First-principles data

Calculations on PbMgSSe (space group P3m1) with DFT (PBEsol) (remark: doubtful: it includes the strain energy of another functional's geometry) yield a formation energy from the elements of -0.75 eV/atom.